First-principles data

r2SCAN on r2SCAN+rVV10 geometries run on bond-switch-generated a-SiO2 of normal density, one CH4 molecule, bottleneck of one cell, ring = 7 Si + 7 O, d(bottleneck center–nearest atom) = 2.29 Å in the unperturbed host, guest–host d_min = 2.18 Å for H···O (remark: not checked against measurements; the glass is a bond-switching model) finished: permeation activation energy EP (maximum along the most favorable pathway through the glass, measured from the free gas) = 1.55 eV, overall diffusion barrier along the optimal minimum-energy path (MEP) through the glass, referenced to the lowest-energy site = 1.65 eV
rev-vdW-DF2 on r2SCAN+rVV10 geometries run on porous OSG (SiCOH) network of composition Si27C18O45H54 with three Si atoms for every two methyl groups, one H2O molecule (remark: the same calculation in r2SCAN+rVV10 missed its lab check on average over such films; the glass is a bond-switching model; in some cells one of the path's saddles is unconfirmed, so the barrier may be too low, or a lower path may be missing) finished: median activation energy of permeability for 5 model cells (peak of the lowest-barrier path across the glass, gas-phase reference) = -0.23 eV, activation energy for diffusion, from the most stable site to the top of the easiest path through the glass (median of 5 cells) = 0.22 eV
r2SCAN+rVV10 run on hydrogenated amorphous silicon nitride (a-SiN:H, 20 at.% H, Si44N62H26 supercell), one H2 molecule, bottleneck of one cell, ring = 8 Si + 8 N, d(bottleneck center–nearest atom) = 1.86 Å in the unperturbed host, guest–host d_min = 1.91 Å for H···N (remark: not checked against measurements; the glass is a bond-switching model) finished: permeation activation energy EP (maximum along the most favorable pathway through the glass, measured from the free gas) = 0.92 eV, overall diffusion barrier along the optimal minimum-energy path (MEP) through the glass, referenced to the lowest-energy site = 0.90 eV, zero-point energy (ZPE) correction to the energy barrier for permeation = 0.16 eV